Relaxed structures from a DFT study of Al substituting for Si at the coincidence interface of C54 TiSi2(001) with Ta-terminated WC-type TaN(0001)

They can include metastable forms and reference structures, such as a clean host or a free molecule. Learned potentials proposed many of the starting structures, and made any amorphous part.

A periodic cell (AlN57Si83Ta76Ti42), relaxed in r2SCAN with the first 59 atoms held:
259
Lattice="11.873 4.1324 0 2.3153 12.3972 0 0.4343 0.3208 24.1686" pbc="T T T"
Si 9.677 5.184 0.043
Si 1.862 6.778 0.019
Si 11.534 9.243 0.044
Si 6.886 9.517 0.03
Si 9.254 13.651 0
Si 4.654 2.365 0.056
Si 4.646 5.151 0.074
Si 6.914 6.719 0.055
Si 11.966 6.687 0.053
Ti 7.105 4.066 0.214
Ti 4.449 7.797 0.209
Si 2.211 9.549 0.192
Ti 6.93 12.13 0.25
Si 11.642 14.684 0.176
Ti 2.358 3.856 0.275
Ti 9.185 8.05 0.252
Ti 11.47 12.011 0.262
Ti 2.332 12.211 0.251
Si 2.337 1.17 0.476
Si 9.191 10.695 0.472
N 4.454 2.196 20.539
N 1.575 2.393 20.547
N 8.96 4.377 20.502
N 6.085 4.59 20.497
N 3.201 4.788 20.518
N 10.556 6.762 20.51
N 7.686 6.989 20.485
N 4.837 7.207 20.481
N 1.982 7.398 20.511
N 12.201 9.172 20.499
N 9.325 9.377 20.541
N 6.466 9.595 20.469
N 3.54 9.807 20.475
N 8.063 11.978 20.526
N 5.159 12.203 20.525
N 12.563 14.166 20.527
N 9.671 14.342 20.477
N 14.159 16.542 20.509
N 10.945 11.767 20.552
Ta 7.452 3.585 21.884
Ta 4.952 8.907 21.865
Ta 6.556 11.261 21.943
Ta 8.157 13.649 21.947
Ta 4.6 3.892 22.011
Ta 1.677 4.059 21.974
Ta 11.893 5.793 21.985
Ta 8.993 6.063 21.969
Ta 6.201 6.26 21.992
Ta 3.402 6.442 21.974
Ta 10.73 8.451 21.969
Ta 7.803 8.623 21.984
Ta 2.095 9.028 22.011
Ta 12.369 10.837 21.98
Ta 3.634 11.432 21.972
Ta 11.091 13.462 21.982
Ta 12.641 15.888 22.016
Ta 2.965 1.464 22.104
Ta 9.436 11.041 22.095
Si 5.025 10.939 24.163
Ti 3.356 5.927 2.216
Ti 8.18 5.933 2.206
Si 8.245 3.188 2.303
Si 5.746 4.524 2.286
Si 10.538 4.512 2.308
Si 0.971 4.558 2.293
Si 5.791 7.331 2.284
Si 10.561 7.309 2.267
Si 3.289 8.664 2.296
Ti 5.719 10.057 2.283
Si 12.854 11.481 2.324
Ti 8.127 14.203 2.31
Ti 1.023 1.829 2.395
Si 3.482 3.161 2.385
Si 8.05 8.705 2.358
Ti 10.508 10.036 2.393
Si 3.419 11.459 2.379
Si 8.096 11.478 2.422
Si 5.76 12.793 2.427
Si 10.43 12.802 2.403
Ti 12.862 14.196 2.368
Si 8.109 4.557 4.425
Ti 5.757 5.926 4.438
Ti 10.53 5.931 4.432
Si 3.411 7.298 4.428
Si 8.18 7.3 4.418
Si 5.69 8.651 4.423
Si 1.003 0.406 4.48
Ti 3.407 1.809 4.522
Si 1.06 3.224 4.504
Si 5.827 3.211 4.473
Si 3.347 4.557 4.456
Si 10.466 8.636 4.486
Ti 3.355 10.039 4.458
Ti 8.104 10.055 4.493
Ti 12.87 10.059 4.465
Si 5.754 11.419 4.478
Si 10.503 11.452 4.498
Si 8.072 12.837 4.507
Si 12.828 12.807 4.478
Ti 10.476 14.225 4.482
Si 12.876 15.59 4.473
Ti 6.929 7.99 6.537
Si 2.157 2.496 6.646
Si 6.93 2.49 6.631
Ti 4.577 3.868 6.618
Ti 9.341 3.872 6.594
Si 2.226 5.237 6.634
Si 6.989 5.252 6.591
Si 11.744 5.288 6.58
Si 4.508 6.579 6.593
Si 9.279 6.569 6.563
Ti 2.177 7.964 6.581
Ti 11.68 7.994 6.63
Si 4.578 9.349 6.562
Si 9.336 9.384 6.591
Si 2.149 10.739 6.568
Si 11.651 10.731 6.596
Si 6.897 10.771 6.589
Ti 4.547 12.136 6.576
Ti 9.298 12.155 6.616
Si 6.961 13.54 6.638
Si 11.694 13.517 6.59
Si 6.899 9.396 8.639
Si 4.567 10.71 8.645
Si 2.28 1.089 8.711
Si 6.861 6.635 8.666
Ti 9.319 7.959 8.675
Si 2.214 9.386 8.656
Si 9.234 10.727 8.691
Ti 11.667 12.122 8.702
Si 11.672 14.848 8.725
Ti 14.024 16.284 8.672
Si 4.545 2.475 8.778
Ti 6.959 3.882 8.786
Si 9.343 5.202 8.804
Si 4.615 5.27 8.769
Si 2.106 6.6 8.767
Si 11.654 6.611 8.787
Ti 4.528 7.985 8.765
Si 11.668 9.415 8.76
Ti 6.938 12.138 8.779
Si 9.371 13.546 8.8
Ti 2.164 3.867 8.858
Si 8.011 8.662 10.589
Si 3.466 11.498 10.595
Ti 1.152 1.784 10.809
Ti 7.985 6.04 10.799
Ti 10.297 9.951 10.823
Ti 5.74 10.059 10.82
Ti 13.049 14.255 10.809
Ti 3.292 5.735 10.853
Si 12.89 11.604 10.877
Si 10.442 12.633 10.911
Ti 8.122 14.339 10.854
Si 3.427 3.097 11
Al 8.467 3.146 10.976
Si 5.823 4.581 11.027
Si 10.773 4.606 11.044
Si 10.357 7.173 11.024
Si 5.697 7.451 11.029
Si 5.748 12.685 11.011
Si 3.407 8.555 11.068
Si 12.562 8.844 11.057
Si 8.066 11.535 11.073
Ta 7.824 8.649 13.14
Ta 3.67 11.47 13.14
Ta 2.995 1.501 13.233
Ta 4.583 3.87 13.248
Ta 6.187 6.232 13.243
Ta 12.354 10.762 13.236
Ta 11.036 13.491 13.234
Ta 7.376 3.671 13.308
Ta 1.785 4.043 13.276
Ta 11.939 5.799 13.279
Ta 9.112 6.038 13.261
Ta 10.754 8.437 13.263
Ta 4.945 8.868 13.291
Ta 2.026 9.033 13.267
Ta 9.479 11.069 13.266
Ta 6.549 11.266 13.294
Ta 12.606 15.793 13.27
Ta 3.335 6.508 13.372
Ta 8.173 13.602 13.372
N 4.473 2.195 14.75
N 1.589 2.395 14.733
N 8.945 4.368 14.739
N 10.585 6.775 14.742
N 7.713 6.984 14.688
N 12.239 9.133 14.737
N 9.332 9.374 14.69
N 6.451 9.591 14.708
N 3.549 9.813 14.711
N 10.953 11.765 14.723
N 5.161 12.205 14.707
N 12.55 14.145 14.736
N 14.156 16.531 14.704
N 6.066 4.596 14.758
N 3.22 4.809 14.763
N 4.851 7.202 14.76
N 1.928 7.41 14.766
N 8.061 11.952 14.768
N 9.67 14.38 14.755
Ta 7.83 8.647 16.139
Ta 3.669 11.474 16.144
Ta 2.969 1.463 16.174
Ta 7.468 3.644 16.178
Ta 4.584 3.857 16.185
Ta 1.711 4.069 16.181
Ta 11.963 5.814 16.169
Ta 9.085 6.04 16.161
Ta 6.211 6.262 16.167
Ta 3.328 6.471 16.191
Ta 10.706 8.427 16.167
Ta 4.945 8.87 16.162
Ta 2.058 9.082 16.171
Ta 12.319 10.817 16.175
Ta 9.443 11.031 16.174
Ta 6.556 11.253 16.17
Ta 11.052 13.425 16.173
Ta 8.169 13.642 16.192
Ta 12.66 15.823 16.167
N 4.464 2.188 17.636
N 1.589 2.403 17.633
N 8.97 4.369 17.617
N 6.085 4.586 17.623
N 3.206 4.798 17.634
N 10.583 6.761 17.62
N 7.708 6.985 17.61
N 4.829 7.199 17.617
N 1.944 7.413 17.629
N 12.203 9.151 17.626
N 9.324 9.373 17.618
N 6.447 9.591 17.607
N 3.556 9.813 17.608
N 10.939 11.759 17.627
N 8.059 11.974 17.629
N 5.167 12.201 17.619
N 12.551 14.154 17.623
N 9.671 14.366 17.627
N 14.162 16.546 17.616
Ta 4.943 8.868 19.046
Ta 2.964 1.465 19.098
Ta 7.468 3.639 19.06
Ta 4.584 3.855 19.083
Ta 1.704 4.073 19.084
Ta 11.957 5.817 19.078
Ta 9.083 6.038 19.065
Ta 6.203 6.254 19.061
Ta 3.328 6.465 19.075
Ta 10.7 8.432 19.075
Ta 7.827 8.654 19.058
Ta 2.06 9.082 19.073
Ta 12.322 10.82 19.08
Ta 9.444 11.037 19.095
Ta 6.557 11.259 19.066
Ta 3.67 11.477 19.063
Ta 11.055 13.423 19.077
Ta 8.168 13.641 19.077
Ta 12.663 15.821 19.074

A periodic cell (AlN57Si83Ta76Ti42), relaxed in r2SCAN with the first 59 atoms held:
259
Lattice="11.873 4.1324 0 2.3153 12.3972 0 0.4343 0.3208 24.1686" pbc="T T T"
Si 9.677 5.184 0.043
Si 1.862 6.778 0.019
Si 11.534 9.243 0.044
Si 6.886 9.517 0.03
Si 9.254 13.651 0
Si 4.654 2.365 0.056
Si 4.646 5.151 0.074
Si 6.914 6.719 0.055
Si 11.966 6.687 0.053
Ti 7.105 4.066 0.214
Ti 4.449 7.797 0.209
Si 2.211 9.549 0.192
Ti 6.93 12.13 0.25
Si 11.642 14.684 0.176
Ti 2.358 3.856 0.275
Ti 9.185 8.05 0.252
Ti 11.47 12.011 0.262
Ti 2.332 12.211 0.251
Si 2.337 1.17 0.476
Si 9.191 10.695 0.472
N 4.454 2.196 20.539
N 1.575 2.393 20.547
N 8.96 4.377 20.502
N 6.085 4.59 20.497
N 3.201 4.788 20.518
N 10.556 6.762 20.51
N 7.686 6.989 20.485
N 4.837 7.207 20.481
N 1.982 7.398 20.511
N 12.201 9.172 20.499
N 9.325 9.377 20.541
N 6.466 9.595 20.469
N 3.54 9.807 20.475
N 8.063 11.978 20.526
N 5.159 12.203 20.525
N 12.563 14.166 20.527
N 9.671 14.342 20.477
N 14.159 16.542 20.509
N 10.945 11.767 20.552
Ta 7.452 3.585 21.884
Ta 4.952 8.907 21.865
Ta 6.556 11.261 21.943
Ta 8.157 13.649 21.947
Ta 4.6 3.892 22.011
Ta 1.677 4.059 21.974
Ta 11.893 5.793 21.985
Ta 8.993 6.063 21.969
Ta 6.201 6.26 21.992
Ta 3.402 6.442 21.974
Ta 10.73 8.451 21.969
Ta 7.803 8.623 21.984
Ta 2.095 9.028 22.011
Ta 12.369 10.837 21.98
Ta 3.634 11.432 21.972
Ta 11.091 13.462 21.982
Ta 12.641 15.888 22.016
Ta 2.965 1.464 22.104
Ta 9.436 11.041 22.095
Si 5.025 10.939 24.163
Ti 3.36 5.927 2.217
Ti 8.183 5.928 2.203
Si 8.25 3.188 2.305
Si 5.747 4.526 2.288
Si 10.54 4.51 2.311
Si 0.975 4.558 2.294
Si 5.793 7.33 2.283
Si 10.564 7.309 2.268
Si 3.293 8.666 2.299
Ti 5.722 10.06 2.28
Si 12.857 11.48 2.324
Ti 8.131 14.206 2.31
Ti 1.026 1.828 2.398
Si 3.486 3.163 2.386
Si 8.051 8.704 2.351
Ti 10.51 10.035 2.393
Si 3.421 11.458 2.383
Si 8.099 11.483 2.419
Si 5.761 12.794 2.427
Si 10.434 12.804 2.406
Ti 12.866 14.195 2.373
Si 8.119 4.553 4.434
Ti 5.773 5.925 4.443
Ti 10.542 5.929 4.434
Si 3.42 7.298 4.432
Si 8.197 7.296 4.404
Si 5.698 8.655 4.415
Si 1.011 0.405 4.484
Ti 3.415 1.811 4.522
Si 1.066 3.225 4.507
Si 5.837 3.212 4.479
Si 3.355 4.557 4.459
Si 10.473 8.641 4.493
Ti 3.368 10.037 4.469
Ti 8.118 10.054 4.48
Ti 12.878 10.058 4.466
Si 5.762 11.417 4.48
Si 10.515 11.45 4.496
Si 8.081 12.842 4.505
Si 12.841 12.803 4.484
Ti 10.485 14.227 4.487
Si 12.886 15.588 4.481
Ti 6.938 7.947 6.49
Si 6.934 2.498 6.645
Ti 4.581 3.86 6.623
Ti 9.353 3.865 6.609
Si 2.232 5.233 6.637
Si 6.996 5.242 6.615
Si 11.756 5.289 6.585
Si 4.516 6.571 6.591
Si 9.284 6.564 6.563
Ti 2.194 7.966 6.591
Ti 11.684 7.994 6.635
Si 4.619 9.345 6.587
Si 9.299 9.375 6.605
Si 2.16 10.736 6.579
Si 11.66 10.732 6.596
Si 6.92 10.79 6.568
Ti 4.554 12.136 6.581
Ti 9.315 12.161 6.608
Si 6.97 13.539 6.633
Si 11.712 13.518 6.59
Si 2.165 2.494 6.652
Al 6.903 9.391 8.629
Si 2.304 1.091 8.717
Si 6.875 6.68 8.686
Ti 9.363 7.945 8.687
Si 2.235 9.394 8.673
Si 4.615 10.704 8.668
Si 9.267 10.744 8.684
Ti 11.686 12.13 8.702
Ti 14.037 16.283 8.678
Si 4.575 2.469 8.796
Si 9.386 5.237 8.784
Si 4.625 5.265 8.768
Si 2.1 6.594 8.768
Si 11.673 6.609 8.797
Ti 4.492 7.955 8.77
Si 11.679 9.419 8.76
Ti 6.954 12.171 8.781
Si 9.389 13.525 8.778
Si 11.678 14.848 8.75
Ti 2.179 3.865 8.864
Ti 7.004 3.875 8.855
Si 8.024 8.603 10.619
Si 3.48 11.502 10.6
Ti 1.18 1.793 10.819
Ti 8.006 5.955 10.807
Ti 10.296 9.938 10.822
Ti 13.03 14.28 10.813
Ti 3.29 5.737 10.855
Ti 5.738 10.074 10.872
Si 12.9 11.621 10.889
Si 10.453 12.61 10.894
Ti 8.247 14.387 10.866
Si 3.467 3.087 11.005
Si 8.502 3.116 11.024
Si 5.734 4.641 11.014
Si 10.791 4.623 11.025
Si 10.337 7.178 11.039
Si 5.741 7.47 11.005
Si 5.791 12.702 11.035
Si 3.415 8.538 11.078
Si 12.561 8.842 11.061
Si 8.057 11.549 11.069
Ta 3.663 11.472 13.142
Ta 2.983 1.504 13.244
Ta 6.185 6.231 13.241
Ta 7.826 8.648 13.152
Ta 12.35 10.765 13.235
Ta 11.023 13.495 13.22
Ta 7.376 3.668 13.267
Ta 4.585 3.87 13.254
Ta 1.783 4.048 13.277
Ta 11.935 5.801 13.278
Ta 9.114 6.058 13.271
Ta 10.754 8.444 13.27
Ta 4.94 8.865 13.294
Ta 2.018 9.038 13.263
Ta 9.471 11.074 13.261
Ta 6.541 11.26 13.304
Ta 12.592 15.796 13.255
Ta 3.329 6.509 13.377
Ta 8.147 13.595 13.367
N 1.584 2.397 14.737
N 8.94 4.369 14.727
N 6.067 4.596 14.749
N 10.584 6.78 14.747
N 7.71 6.984 14.694
N 12.24 9.136 14.74
N 9.332 9.378 14.693
N 6.447 9.588 14.715
N 3.544 9.813 14.71
N 10.946 11.772 14.715
N 5.154 12.205 14.711
N 12.544 14.149 14.727
N 9.659 14.38 14.738
N 14.147 16.531 14.697
N 4.466 2.198 14.754
N 3.218 4.811 14.766
N 4.847 7.2 14.762
N 1.922 7.414 14.764
N 8.057 11.952 14.771
Ta 7.828 8.648 16.143
Ta 3.664 11.474 16.144
Ta 2.965 1.464 16.177
Ta 7.465 3.644 16.168
Ta 4.583 3.858 16.186
Ta 1.709 4.071 16.183
Ta 11.959 5.815 16.169
Ta 9.082 6.04 16.162
Ta 6.209 6.261 16.167
Ta 3.325 6.473 16.192
Ta 10.705 8.429 16.169
Ta 4.941 8.869 16.164
Ta 2.054 9.085 16.169
Ta 12.316 10.821 16.174
Ta 9.44 11.033 16.174
Ta 6.552 11.254 16.173
Ta 11.048 13.427 16.166
Ta 8.165 13.644 16.19
Ta 12.656 15.823 16.161
N 4.462 2.189 17.637
N 1.587 2.404 17.634
N 8.966 4.369 17.613
N 6.085 4.586 17.62
N 3.205 4.799 17.634
N 10.582 6.762 17.62
N 7.706 6.985 17.611
N 4.827 7.199 17.617
N 1.941 7.415 17.628
N 12.201 9.153 17.627
N 9.322 9.374 17.619
N 6.445 9.591 17.608
N 3.553 9.813 17.607
N 10.936 11.761 17.625
N 8.057 11.975 17.629
N 5.163 12.201 17.62
N 12.548 14.156 17.619
N 9.669 14.368 17.623
N 14.159 16.546 17.614
Ta 4.942 8.868 19.047
Ta 2.963 1.466 19.099
Ta 7.467 3.639 19.057
Ta 4.583 3.855 19.083
Ta 1.703 4.074 19.084
Ta 11.955 5.818 19.078
Ta 9.082 6.038 19.065
Ta 6.202 6.254 19.06
Ta 3.327 6.465 19.075
Ta 10.699 8.433 19.075
Ta 7.826 8.654 19.059
Ta 2.058 9.083 19.072
Ta 12.32 10.821 19.079
Ta 9.443 11.038 19.095
Ta 6.555 11.26 19.067
Ta 3.668 11.477 19.063
Ta 11.054 13.424 19.075
Ta 8.167 13.642 19.077
Ta 12.662 15.821 19.072

A periodic cell (AlN57Si83Ta76Ti42), relaxed in r2SCAN with the first 59 atoms held:
259
Lattice="11.873 4.1324 0 2.3153 12.3972 0 0.4343 0.3208 24.1686" pbc="T T T"
Si 9.677 5.184 0.043
Si 1.862 6.778 0.019
Si 11.534 9.243 0.044
Si 6.886 9.517 0.03
Si 9.254 13.651 0
Si 4.654 2.365 0.056
Si 4.646 5.151 0.074
Si 6.914 6.719 0.055
Si 11.966 6.687 0.053
Ti 7.105 4.066 0.214
Ti 4.449 7.797 0.209
Si 2.211 9.549 0.192
Ti 6.93 12.13 0.25
Si 11.642 14.684 0.176
Ti 2.358 3.856 0.275
Ti 9.185 8.05 0.252
Ti 11.47 12.011 0.262
Ti 2.332 12.211 0.251
Si 2.337 1.17 0.476
Si 9.191 10.695 0.472
N 4.454 2.196 20.539
N 1.575 2.393 20.547
N 8.96 4.377 20.502
N 6.085 4.59 20.497
N 3.201 4.788 20.518
N 10.556 6.762 20.51
N 7.686 6.989 20.485
N 4.837 7.207 20.481
N 1.982 7.398 20.511
N 12.201 9.172 20.499
N 9.325 9.377 20.541
N 6.466 9.595 20.469
N 3.54 9.807 20.475
N 8.063 11.978 20.526
N 5.159 12.203 20.525
N 12.563 14.166 20.527
N 9.671 14.342 20.477
N 14.159 16.542 20.509
N 10.945 11.767 20.552
Ta 7.452 3.585 21.884
Ta 4.952 8.907 21.865
Ta 6.556 11.261 21.943
Ta 8.157 13.649 21.947
Ta 4.6 3.892 22.011
Ta 1.677 4.059 21.974
Ta 11.893 5.793 21.985
Ta 8.993 6.063 21.969
Ta 6.201 6.26 21.992
Ta 3.402 6.442 21.974
Ta 10.73 8.451 21.969
Ta 7.803 8.623 21.984
Ta 2.095 9.028 22.011
Ta 12.369 10.837 21.98
Ta 3.634 11.432 21.972
Ta 11.091 13.462 21.982
Ta 12.641 15.888 22.016
Ta 2.965 1.464 22.104
Ta 9.436 11.041 22.095
Si 5.025 10.939 24.163
Ti 3.361 5.925 2.213
Ti 8.182 5.931 2.211
Si 8.25 3.187 2.307
Si 5.749 4.525 2.288
Si 10.541 4.511 2.31
Si 0.974 4.558 2.293
Si 5.794 7.335 2.288
Si 10.564 7.309 2.265
Si 3.293 8.665 2.295
Ti 5.723 10.057 2.285
Si 12.858 11.481 2.32
Ti 8.131 14.203 2.312
Ti 1.027 1.831 2.395
Si 3.487 3.161 2.386
Si 8.055 8.705 2.36
Ti 10.512 10.037 2.392
Si 3.423 11.462 2.377
Si 8.1 11.479 2.422
Si 5.763 12.795 2.428
Si 10.434 12.805 2.407
Ti 12.866 14.199 2.368
Si 8.122 4.554 4.436
Ti 5.773 5.922 4.441
Ti 10.539 5.934 4.431
Si 3.426 7.294 4.42
Si 8.187 7.301 4.423
Si 5.697 8.655 4.433
Si 1.013 0.41 4.478
Ti 3.418 1.81 4.526
Si 1.07 3.225 4.505
Si 5.841 3.209 4.479
Si 3.358 4.555 4.457
Si 10.475 8.636 4.484
Ti 3.367 10.04 4.454
Ti 8.112 10.053 4.493
Ti 12.883 10.059 4.463
Si 5.765 11.418 4.479
Si 10.514 11.451 4.496
Si 8.083 12.835 4.511
Si 12.839 12.81 4.471
Ti 10.49 14.225 4.495
Si 12.888 15.59 4.485
Ti 2.189 7.943 6.542
Ti 6.932 7.98 6.545
Si 6.937 2.492 6.647
Ti 4.585 3.858 6.623
Ti 9.346 3.866 6.616
Si 2.235 5.238 6.635
Si 6.997 5.237 6.61
Si 11.752 5.289 6.571
Si 4.521 6.572 6.588
Si 9.288 6.567 6.565
Ti 11.69 7.996 6.631
Si 4.542 9.34 6.59
Si 9.346 9.381 6.589
Si 2.164 10.749 6.567
Si 11.66 10.73 6.59
Si 6.91 10.767 6.589
Ti 4.564 12.143 6.571
Ti 9.316 12.155 6.615
Si 6.978 13.54 6.642
Si 11.744 13.512 6.609
Si 2.17 2.499 6.652
Si 6.927 9.391 8.643
Si 4.622 10.727 8.636
Si 2.304 1.089 8.712
Si 2.126 6.639 8.75
Si 6.88 6.622 8.678
Ti 9.333 7.96 8.676
Al 2.251 9.379 8.725
Si 9.236 10.723 8.686
Ti 11.642 12.105 8.706
Ti 14.036 16.323 8.675
Si 4.575 2.466 8.794
Si 9.384 5.234 8.792
Si 4.62 5.266 8.768
Si 11.672 6.62 8.795
Ti 4.59 7.953 8.767
Si 11.681 9.417 8.761
Ti 6.951 12.13 8.78
Si 9.387 13.53 8.786
Si 11.716 14.83 8.765
Ti 2.181 3.87 8.863
Ti 7.004 3.868 8.85
Si 8.019 8.621 10.597
Si 3.437 11.413 10.577
Ti 1.172 1.766 10.81
Ti 7.997 5.981 10.809
Ti 10.295 9.948 10.819
Ti 5.757 10.049 10.819
Ti 3.261 5.716 10.851
Si 12.91 11.621 10.869
Si 10.449 12.615 10.908
Ti 12.988 14.286 10.896
Ti 8.229 14.39 10.866
Si 3.458 3.071 11.003
Si 8.478 3.138 11.021
Si 5.734 4.639 11.013
Si 10.782 4.619 11.032
Si 10.35 7.18 11.025
Si 5.687 7.437 11.045
Si 5.776 12.681 11.022
Si 3.408 8.574 11.071
Si 12.55 8.835 11.061
Si 8.069 11.571 11.082
Ta 7.82 8.65 13.143
Ta 3.659 11.463 13.13
Ta 2.982 1.496 13.236
Ta 12.355 10.768 13.229
Ta 11.021 13.496 13.232
Ta 7.374 3.667 13.275
Ta 4.582 3.865 13.251
Ta 1.782 4.045 13.274
Ta 11.935 5.803 13.277
Ta 9.114 6.059 13.265
Ta 6.189 6.228 13.252
Ta 10.752 8.445 13.264
Ta 4.941 8.867 13.292
Ta 2.019 9.038 13.281
Ta 9.474 11.073 13.264
Ta 6.538 11.256 13.298
Ta 12.589 15.799 13.265
Ta 3.334 6.508 13.37
Ta 8.148 13.59 13.364
N 1.585 2.395 14.733
N 8.938 4.372 14.731
N 10.584 6.781 14.745
N 7.71 6.986 14.693
N 12.239 9.136 14.734
N 9.33 9.377 14.69
N 6.447 9.587 14.712
N 3.544 9.814 14.712
N 10.948 11.772 14.718
N 5.153 12.203 14.706
N 12.542 14.15 14.734
N 9.657 14.379 14.744
N 14.148 16.531 14.696
N 4.465 2.195 14.751
N 6.065 4.594 14.753
N 3.217 4.811 14.762
N 4.848 7.202 14.762
N 1.924 7.409 14.765
N 8.055 11.95 14.769
Ta 7.828 8.648 16.141
Ta 3.664 11.474 16.143
Ta 2.964 1.463 16.174
Ta 7.464 3.644 16.171
Ta 4.582 3.857 16.185
Ta 1.709 4.07 16.18
Ta 11.959 5.815 16.168
Ta 9.082 6.041 16.161
Ta 6.209 6.261 16.169
Ta 3.325 6.472 16.191
Ta 10.704 8.429 16.167
Ta 4.941 8.869 16.164
Ta 2.054 9.083 16.173
Ta 12.316 10.82 16.173
Ta 9.439 11.032 16.173
Ta 6.551 11.253 16.171
Ta 11.047 13.427 16.17
Ta 8.164 13.643 16.19
Ta 12.655 15.824 16.165
N 4.461 2.189 17.636
N 1.587 2.404 17.632
N 8.966 4.37 17.615
N 6.084 4.586 17.621
N 3.204 4.798 17.633
N 10.582 6.763 17.619
N 7.706 6.985 17.611
N 4.827 7.199 17.617
N 1.941 7.414 17.628
N 12.201 9.153 17.625
N 9.322 9.374 17.618
N 6.445 9.591 17.607
N 3.553 9.813 17.608
N 10.936 11.76 17.626
N 8.056 11.975 17.628
N 5.163 12.201 17.619
N 12.548 14.156 17.622
N 9.668 14.367 17.624
N 14.159 16.546 17.614
Ta 4.942 8.868 19.047
Ta 2.963 1.466 19.098
Ta 7.466 3.639 19.058
Ta 4.583 3.855 19.083
Ta 1.703 4.073 19.083
Ta 11.955 5.818 19.077
Ta 9.082 6.038 19.065
Ta 6.202 6.253 19.061
Ta 3.327 6.465 19.075
Ta 10.699 8.433 19.075
Ta 7.826 8.654 19.058
Ta 2.058 9.082 19.073
Ta 12.32 10.82 19.079
Ta 9.443 11.038 19.095
Ta 6.555 11.26 19.067
Ta 3.668 11.477 19.062
Ta 11.054 13.424 19.076
Ta 8.167 13.642 19.077
Ta 12.662 15.821 19.073
